Computed values

tetragonal Ag2BiSbSe4 in I-4m2, tetragonal by DFT-r2SCAN -> nearest neighbours (Sb–Se) 2.87 Å, nearest neighbours (Ag–Se) 2.88 Å, nearest neighbours (Bi–Se) 2.88 Å
orthorhombic AgGa4Te7 in Pmn2_1, orthorhombic by DFT-HSE06 -> calculated band gap 0.47 eV
hexagonal AcAg2 in P6/mmm, hexagonal by DFT-r2SCAN -> mean Bader charge (Ac) 1.64 e, mean Bader charge (Ag) -0.82 e
monoclinic CsMo3O9 in C2/m, monoclinic by DFT-HSE06 -> calculated least direct gap 1.18 eV
SrMn4O8 in C2/m by r2SCAN+SOC -> magnetic anisotropy constant 1.23 MJ/m³, magnetic anisotropy energy 0.35 meV per magnetic atom, magnetic anisotropy field 3.4 T, magnetic hardness parameter 1.38, bound on the energy product 161 kJ/m³, spin magnetisation 0.90 T
orthorhombic Y3Zn4Si4 in Immm, orthorhombic by DFT-r2SCAN -> mean Bader charge (Y) 1.64 e, mean Bader charge (Zn) -0.30 e, mean Bader charge (Si) -0.94 e
tetragonal Ba7InBi2O2 in I4/mmm, tetragonal by r2SCAN+rVV10 -> formation energy -1.59 eV per atom
LiCa2YSe4 in P2/m by DFT-r2SCAN -> energy above hull 30 meV/atom, cohesive energy 4.61 eV/atom, density 4.14 g/cm³
YAsS3 in Ama2 by r2SCAN+rVV10 -> hole mass (along b) 0.48 m_e, hole mass (along c) 0.56 m_e, hole mass (along a) 1.0 m_e
Mn3Ga2Br8 in C2/m by r2SCAN+U+rVV10 -> distance to the next valence band of its spin 0.03 eV
orthorhombic Ca6Ag5Si in Cmmm, orthorhombic by DFT-r2SCAN -> plasma frequency 3.84 eV, rms Fermi velocity 5.09 ×10⁵ m/s, resistivity times mean free path 18.7 ×10⁻¹⁶ Ω m², lowest plasma frequency 3.78 eV, highest plasma frequency 3.88 eV, resistivity times mean free path along best axis 18.3 ×10⁻¹⁶ Ω m²
orthorhombic Ba4Y2Cu5FeO14 in Cmmm, orthorhombic by r2SCAN+U -> field gradient Vzz (Fe) 7.10 ×10²¹ V/m², field gradient's asymmetry (Fe) 0.04
monoclinic CsCuScCl5 in C2/c, monoclinic by r2SCAN+rVV10 -> electron density of states mass 2.2 m_e, effective density of conduction states at 300 K 7.9e+19 per cm³, distance to the next conduction band 0.13 eV, hole mass 7.2 m_e, hole density of states mass 6.2 m_e, effective density of valence states at 300 K 3.9e+20 per cm³
rhombohedral Li6WO6 in R-3, rhombohedral by r2SCAN+SOC -> valence spin splitting 0.00 meV, valence spin splitting coefficient α 0.00 eV Å, conduction spin splitting 0.00 meV, conduction spin splitting coefficient α 0.00 eV Å
triclinic C13H16N2O6 in P-1, triclinic by r2SCAN+rVV10 -> mean Bader charge (C) 0.49 e, mean Bader charge (H) 0.05 e, mean Bader charge (O) -1.01 e, mean Bader charge (N) -0.57 e
AgBiMo2O8 in I-4 by DFT-r2SCAN -> shear modulus 29.4 GPa, Young's modulus 79.4 GPa, Poisson ratio 0.35, density 6.59 g/cm³, hydrostatic bulk modulus 88.3 GPa, universal anisotropy index 0.55